compound & space group & system & theory & remark & result \\
\hline
Pt4GaSi & P4/mmm & neutral antisite Si on the Pt sublattice, 24-atom host supercell, chemical potentials taken from the elemental phases & HSE06 & doubtful: it includes the strain energy of another functional's geometry & formation energy E_f 2.8 eV \\
Zr2VSi2 & P4/mbm & (1 0 0) face, film thickness 9.9 Å & SOGGA & doubtful: it includes the strain energy of another functional's geometry & surface energy 2.8 J/m² \\
VPd3 & Pm-3m & (1 1 1) face, film thickness 8.9 Å & r2SCAN & - & magnetic moment 0.5 Bohr magnetons per atom \\
FeAl6 & Cmcm & - & vdW-DF3-opt1 & - & electronic DOS in a window of about ±0.4 eV centered on the Fermi energy 0.339 states/eV per atom \\
MgLaNi2As2 & P-3m1 & - & EV93 & - & electronic DOS in a window of about ±0.2 eV centered on the Fermi energy 0.512 states/eV per atom \\
ordered VSnS1.5Se2.5 & Cm & 2D sheet, N = 2 layers & r2SCAN+D3(BJ) & - & calculated bandgap 0.0 eV \\
Co2Pt2Cu5 & Imm2 & - & mBEEF & doubtful: it includes the strain energy of another functional's geometry & heat of formation -0.1 eV atom⁻¹ \\
BaH2At & Cm & Te substituting for At (22-fold site), 1 in 8 & PBEsol & doubtful & substitution energy 1.7 eV \\
2H-SnS2 & - & Sn-site Au, 1 of 9 replaced & OFR2 & doubtful: it includes the strain energy of another functional's geometry & substitution energy 2.1 eV \\
InGa2Al3P6 & P1 & Ga-site Ge, 1 of 6 replaced & r2SCAN & - & cell length a 5.547 Å; length of lattice vector b 6.774 Å; lattice constant c 7.855 Å; average distance from the impurity site to the 4 nearest atoms 2.409 Å; relative variation of the volume per atom 0.456 % \\
Cs2SiF6 & Fm-3m & Si-site Ga, 1 of 4 replaced & LDA & doubtful: it includes the strain energy of another functional's geometry & substitution energy 7.2 eV \\
cubic perovskite BaZrO3 & - & Ba-site Cs, 1 of 8 replaced & r2SCAN & - & substitution energy 5.2 eV \\
La3Cu4Zn7 & C2/m & neutral antisite La on the Cu sublattice (9-fold site), 28-atom simulation cell & r2SCAN & - & electronic DOS in a window of about ±0.4 eV centered on the Fermi energy 0.554 states/eV per atom \\
Rh2CoSb & I4/mmm & Co-site Cu, 1 of 8 replaced & r2SCAN & - & electronic DOS in a window of about ±0.4 eV centered on the Fermi energy 0.380 states/eV per atom; spin polarization P close to the Fermi level -10.95 %; total magnetic moment per cell 15.79 Bohr magnetons; largest on-site spin moment 1.994 Bohr magnetons \\
Sc4Co2Au & R-3m & - & PBEsol+DMFT & - & largest screened d-shell local moment in the paramagnetic phase 0.082 Bohr magnetons; highest instantaneous on-site magnetic moment of the d electrons 1.409 Bohr magnetons; quasiparticle mass enhancement 1.086 \\
ScMo5 & Cmmm & (1 0 0) face, film thickness 11.1 Å & HSE06 & - & calculated bandgap 0.0 eV \\
Hf2AlN MAX phase & P63/mmc & neutral N monovacancy, 32-atom simulation cell & HSE06 & - & electronic DOS in a window of about ±0.4 eV centered on the Fermi energy 0.369 states/eV per atom \\
Mg5ZnO6 & P4/mmm & Cd substituting for Zn, 1 in 4 & HSE06 & - & calculated widest band gap in the vicinity of the Fermi level 3.937 eV; calculated energy gap between occupied and unoccupied states 3.937 eV \\
Sr2TiTaO6 & Fm-3m & Sr-site La, 1 of 8 replaced & r2SCAN+SOC & doubtful & substitution energy 0.2 eV \\
K3InCl6 & R-3 & neutral K monovacancy (site 2 of 2), 30-atom simulation cell & PBEsol & - & calculated widest band gap in the vicinity of the Fermi level 3.804 eV; calculated energy gap between occupied and unoccupied states 0.000 eV \\
TiNbAl3Pt3 & Pmm2 & - & HSE06 & - & calculated bandgap 0.0 eV \\
TiZn2Al5 & P-1 & - & HSE06 & - & calculated bandgap 0.0 eV \\
La3Zn8GaIn3 & P-1 & middle pair & HSE12 & doubtful: it includes the strain energy of another functional's geometry & pair interaction energy (negative = attractive) 0.050 eV \\
Ca2LaAg2Ge2 & R-3m & (11-20) face, film thickness 9.1 Å & r2SCAN & - & electronic DOS in a window of about ±0.2 eV centered on the Fermi energy 0.399 states/eV per atom \\